Computed values

AgMn3Cl8 (111) surface in C2/m, monoclinic; r2SCAN+rVV10; E_surf 0.22 J/m²
KFeMo2O8 in P-3m1, trigonal; r2SCAN+U; shear modulus G 24 GPa; Young's modulus of elasticity 60 GPa
Fe5Co6Si in Immm, orthorhombic; r²SCAN; shear modulus G 120 GPa; Young's modulus of elasticity 300 GPa
Tb2OCl3 in C2/m, monoclinic; r2SCAN+rVV10 (remark: 4f levels left out); theoretical bandgap energy 1.42 eV
YRhGa in Pnma, orthorhombic; r²SCAN; total magnetic moment per atom 0.00 Bohr magnetons per atom
CaAl9TiO15(BO3) in P63/m; r²SCAN; theoretical bandgap energy 3.41 eV
AuPb3 in I-42m, tetragonal; r²SCAN; root-mean-square band velocity at E_F 5.93 10⁵ m/s
Li3TbTe3 in R-3, rhombohedral; r²SCAN; formation energy per atom -1.37 eV per atom
Hf5C4N in Immm, orthorhombic; r²SCAN; V/N 12.3 Å³/atom
SrSeO4 in I41/a, tetragonal; r2SCAN+rVV10; shear modulus G 38 GPa; Young's modulus of elasticity 98 GPa
monoclinic Ga2Se3 (021) surface; r²SCAN; E_surf 0.47 J/m²
Zr2PbN (10-12) surface in P63/mmc, hexagonal; r²SCAN; work function Φ 3.54 eV